amorphous Ga2O3, reaction Ga-O + H2 → Ga-H + H-O of one molecule with one Ga-O bond, mean over 3 typical bonds by r2SCAN on r2SCAN+rVV10 geometries (remark: barely checked against measurements; a learned potential made the glass; probably about 0.2 eV too low, to judge by coupled cluster on molecules; the search is unsure in glasses with a metal; reducing the cations instead may be far more favourable; at some sites the attacked bond doesn't fully break; at some sites a higher saddle may lie on the way) → transition-state energy relative to the gas-phase molecule and pristine glass 2.29 eV
cyclo[CH2CH2CH2CH2CH2](ads) → cyclo[CH2CH2CH2CH2CH](ads) + H(ads) on Si/Ti-terminated TiSi2(131) (C54 structure, axes a < b < c) by harmonic transition-state theory on r2SCAN+rVV10//rev-vdW-DF2 (remark: the same calculation in rev-vdW-DF2 missed its lab check on barriers) → base-10 logarithm of the forward reaction rate constant in s⁻¹ at 200 °C 5.5, base-10 logarithm of the forward reaction rate constant in s⁻¹ at 300 °C 6.6, base-10 logarithm of the forward reaction rate constant in s⁻¹ at 400 °C 7.4, log10 of the reverse reaction rate per site in s⁻¹ at unit coverages and 300 °C 8.1, reactive sticking coefficient at 300 °C (log10) -3.1
tantalum (space group Im-3m), Ga randomly substituted for Ta, 12.0 defects per 100 lattice sites by PBEsol → closest Ga···Ga contact 2.73 Å, d_min(Ga–Ta) 2.69 Å, closest Ta···Ta contact 2.72 Å
cadmium telluride (space group F-43m), under uniaxial compression along [110], all other stress components relaxed by r2SCAN (remark: past the first instability in r2SCAN) → d(Cd–Te) of the most stretched bond at compressive strain εc = 24% 2.855 Å